Calculated properties

According to RPBE//rev-vdW-DF2, an adlayer of acac on Si-terminated CoSi2(111) (1.12 nm² cell, acac: acetylacetonate) (remark: not checked against measurements; the surface itself rearranges; the thin slab's top layer has slid) has a mean formation energy per adsorbate at 4.5 per nm², referenced to CH₄(g), H₂O(g) and H₂(g) of 7.15 eV and a mean formation energy per adsorbate at 5.4 per nm², referenced to CH₄(g), H₂O(g) and H₂(g) of 7.65 eV.
According to scalar-relativistic CCSD(T), a pair of neutral C and Cu atoms in vacuum (lowest state found, E(AB) − E(A) − E(B)) (remark: not checked against measurements) has an interatomic potential at 0.4 Å of 704.1 eV, an interatomic potential at 0.45 Å of 508.8 eV, an interatomic potential at 0.5 Å of 363.2 eV, an interatomic potential at 0.6 Å of 187.6 eV, an interatomic potential at 0.7 Å of 102.0 eV and an interatomic potential at 0.8 Å of 58.27 eV.
At the HSE06 on r²SCAN geometries level, an In atom (bonded to 6 O; 3.31 Å from the defect) at interstitial H (charge -1; as H on metal; nearest metals Zn at 1.6 Å, Zn at 1.7 Å, Zn at 2.6 Å, Zn at 2.6 Å and Zn at 2.8 Å) in amorphous indium zinc oxide with an atomic In:Zn ratio of 1:3 (remark: such values missed their lab check, which had only other elements; a learned potential made the glass; usually not the lowest form at this charge; includes a lasting rearrangement of the glass) shows an indium-115 quadrupolar coupling C_Q of 148 MHz.
According to RPA+rSE@PBEsol//r²SCAN+rVV10, SiH4 adsorbed on α-cristobalite SiO2(101) with 4.9 NH2 per nm² (coverage 0.61 per nm², intact) (remark: not checked against measurements; the surface is metastable, as it has a lower form) has an energy of adsorption, negative when adsorption is favorable of -0.21 eV.
At the transition-state theory on rev-vdW-DF2//r²SCAN+rVV10 level, (cyclopentadienyl)trimethoxohafnium adsorbed on a full inhibitor layer of acetic acid (bound by AcOH + NH2* → C2H3O2* + NH3; 4.3 per nm²) on amorphous Si₃N₄, surface groups: 4.3 NH₂/nm² + 4.3 NH/nm² (1.16 nm² supercell, gas pressure 10 Pa) (remark: not checked against measurements; one patch of a glass that a learned potential made; the slab has a lower form; with estimated vibrations) shows a base-10 logarithm of the equilibrium fractional coverage of the intact adsorbate at 250 °C, without reactions of -14.6.
According to harmonic transition-state theory on optB88-vdW//rev-vdW-DF2, the reaction Ru(dmpd)2* + O* → Ru(CH3C(CH2)CHC(CH2)CH2)(dmpd)* + OH* on Ru(10-15) (dmpd: 2,4-dimethylpentadienyl) (remark: the same calculation in rev-vdW-DF2 missed its lab check on barriers; a much lower path may exist) has a common logarithm of the rate constant of the forward reaction in s⁻¹ per site, at 200 °C and unit coverages of -8.9, a common logarithm of the rate constant of the forward reaction in s⁻¹ per site, at 300 °C and unit coverages of -5.1, a common logarithm of the rate constant of the forward reaction in s⁻¹ per site, at 400 °C and unit coverages of -2.4 and a log₁₀(k_−1/s⁻¹), reverse step, per site with θ = 1 for each reacting adsorbate, T = 300 °C of -15.0.
According to RPA@PBEsol//r²SCAN+rVV10, clean TiN(100) with adsorbed SiH₄ (0.86 intact molecules per nm²) (remark: not checked against measurements) has an energy of adsorption, negative when adsorption is favorable of -0.51 eV.
According to rev-vdW-DF2//r²SCAN+rVV10, the etch step (*Si)SiH2F + HCl(g) → *SiH + SiH2ClF(g) (HCl breaking the last Si-Si back bond) on Si(111) whose top-layer Si atoms each carry one H (1.15 nm² supercell) (remark: not checked against measurements) has an adsorption energy of the reactant in the initial state, negative when bound of -0.21 eV, a reaction energy ΔE = E(separated products) − E(separated reactants) of -0.73 eV, an energy of the adsorbed product state with respect to the separated reactants of -0.91 eV and a reaction energy of the product desorption step of 0.18 eV.
According to r²SCAN+rVV10, single Rh atom on freestanding pristine monolayer 1H-WS₂ (activated state for permeation through the membrane) has an energy cost of deforming the sheet of 7.79 eV.
At the r2SCAN meta-GGA level, v_O-v_Zn in monoclinic Ga1 In1 O4 Zn1 (P2/m) (ordered cation arrangement, O site bonded to 2 Ga and 2 Zn at 1.99 Å on average, net magnetization 1 μB (q = +1), 0 μB (q = 0)) (remark: one charge is never the lowest (negative U); such values missed their lab check) shows an effective phonon energy ħΩ in charge state +1, along the +1/0 configuration coordinate of 32 meV, a ΔE_rel at q = 0, initial geometry q = +1 of 0.41 eV, a Huang–Rhys factor for lattice relaxation after the charge-state change +1 → 0, evaluated in charge state 0 of 7.9, an effective phonon energy ħΩ in charge state 0, along the +1/0 configuration coordinate of 37 meV and a luminescence band width at 0 K for capture of an electron by the defect with charge +1 of 0.37 eV.
According to r²SCAN+rVV10, an isolated slab with 3 metal-atom layers built from bulk P21/c HfO₂ in the (011) orientation (uncovered surfaces) (remark: not checked against measurements; the k-mesh can miss a band edge) has an ionization energy (IE) on the side with the higher vacuum energy of 7.16 eV, an ionization energy of the surface with the lower vacuum level of 6.51 eV, an E_EA on the high-vacuum-level side of the film of 3.21 eV, an electron affinity (EA) on the lower-vacuum-level side of 2.56 eV and a computed electronic band gap (counting any surface states) of 3.95 eV.
According to r2SCAN meta-GGA, Ce_Ga in monoclinic Ga₂O₃ (4i Wyckoff site, 6 O neighbours, mean distance 2.00 Å) has a number of unpaired electrons (q = +1) of 0.0 and a number of unpaired electrons (q = 0) of 1.